Calculations on an O atom (bonded to 1 In and 2 Ga; 2.76 Å from the defect) at interstitial H (charge +1; as a hydroxyl; nearest metals Ga at 2.4 Å, Ga at 2.5 Å, In at 2.5 Å, In at 2.6 Å and Zn at 3.3 Å) in amorphous InGaZnO4 with DFT (r2SCAN) (remark: not checked against measurements; a learned potential made the glass; without the cell's charged background, about 0.2 eV higher per unit of positive charge; with the core hole its sign may differ) yield an O 1s XPS binding energy shift (initial-state approximation) referenced to the mean of all O sites in the defect-free film of 0.35 eV and an initial-state oxygen 1s core-electron binding energy minus that of the same atom without the defect of 0.10 eV.